* Hf$_4$Ge$_4$SeS$_3$ (space group I4mm): r2SCAN meta-GGA formation energy -1.16 eV/atom